DFT results

[RPBE on rescaled PBEsol geometries] elemental rhodium in Fm3̄m, cubic, (100) facet, no reconstruction (remark: not checked against measurements): surface energy = 2.1 J m-2